DFT results

| Crystal | Symmetry | Case | experiment | Functional | Remark | Result |
|---|---|---|---|---|---|---|
| La2ScAlSe6 | P4/mmm, #123 | - | - | DFT-PBEsol | - | hole effective mass (harmonic mean over directions) 0.383 m0 |
| HgMnTe2 | Cm, #8 | - | - | DFT-PBE | doubtful: the gap is so narrow that the bands may be inverted | hole effective mass (harmonic mean over directions) 0.486 m0 |
| Zn2SeTe | P3m1 | - | - | PBE+D3 | - | hole effective mass (harmonic mean over directions) 0.218 m0; G_H 20.67 GPa; Young's modulus (Voigt–Reuss–Hill average) 54.52 GPa; C11 78.29 GPa; C12 39.03 GPa |
| TiO2 | P3221, #154 | biaxial ε_∥ = +1.5%, (0001) plane | unstrained TiO2 (anatase, I41/amd): hole mass = 0.8 m_e (298 K) | DFT-r2SCAN | doubtful | hole effective mass (harmonic mean over directions) 1.604 m0 |
| ordered SnS1.5Se0.5 | Ima2, #46 | - | - | DFT-PBEsol | doubtful | hole effective mass (harmonic mean over directions) 0.844 m0 |
| SrC2N2S2 | C2/c | - | - | GLLB-SC | doubtful | hole effective mass (harmonic mean over directions) 1.733 m0 |
| ordered AlP0.25As0.5Sb0.25 | Pmm2, #25 | biaxial ε_∥ = +3%, (001) plane | - | DFT-PBEsol | doubtful | hole effective mass (harmonic mean over directions) 0.407 m0 |
| ordered Sc0.25In0.25Al0.5N | P-42m, #111 | - | - | rVV10 | doubtful | hole effective mass (harmonic mean over directions) 1.714 m0 |